4H-SiC (space group P63mc), Al on Si's site next to interstitial H, 4H polytype, charge -1, spin 1/2, on the quasi-cubic site of Si, about Cs symmetry, nucleus: Si with 4 C at 1.85 to 1.90 Å, 3.89 Å from the atom with the most spin, mean of 2 alike by HSE06 (remark: this charge is never the stable one; the isotropic part lacks core polarization) => weakest principal silicon-29 hyperfine coupling -36.1 MHz, middle principal silicon-29 HFC value by magnitude -36.3 MHz, silicon-29 hyperfine interaction along the principal axis of strongest coupling -49.6 MHz
β-silicon nitride (space group P63/m), S incorporated on the N sublattice (S_{N}), charge -2, spin 1/2, on the N site with 3 Si at a mean 1.74 Å, about C1 symmetry, nucleus: Si with 3 N at 1.80 to 1.87 Å, 1 S at 2.22 Å and 1 Si at 2.44 Å, 2.87 Å from the atom with the most spin by HSE06 (remark: this charge is never the stable one; the isotropic part lacks core polarization) => weakest principal silicon-29 hyperfine coupling -61.2 MHz, middle principal silicon-29 HFC value by magnitude -63.3 MHz, silicon-29 hyperfine interaction along the principal axis of strongest coupling -92.3 MHz
diamond cubic silicon (space group Fd-3m), substitutional Re impurity (Re_{Si}), charge 0, spin 1/2, about D2d symmetry, nucleus: Si with 3 Si at 2.36 to 2.37 Å and 1 Re at 2.37 Å, 2.37 Å from the atom with the most spin, mean of 4 alike by HSE06 (remark: a mean over unlike nuclei or directions; the isotropic part lacks core polarization) => weakest principal silicon-29 hyperfine coupling 34.9 MHz, middle principal silicon-29 HFC value by magnitude 35.6 MHz, silicon-29 hyperfine interaction along the principal axis of strongest coupling 39.1 MHz
low quartz (silicon dioxide), complex formed by a Si vacancy defect and P incorporated on the Si sublattice (v_{Si}–P_{Si}), charge 0, spin 1/2, about C1 symmetry, nucleus: Si with 4 O at 1.61 to 1.62 Å, 3.11 Å from the atom with the most spin by HSE06 (remark: the isotropic part lacks core polarization) => weakest principal silicon-29 hyperfine coupling 0.47 MHz, middle principal silicon-29 HFC value by magnitude 0.49 MHz, silicon-29 hyperfine interaction along the principal axis of strongest coupling -0.77 MHz